{"compound": "rutile-type zirconia", "experiment": "ZrO2 (phase not stated): formation enthalpy -260 kcal/mol, or -3.76 eV/atom", "method": "RPBE", "remark": "doubtful: it includes the strain energy of another functional's geometry", "formation energy [eV/atom]": -3.2}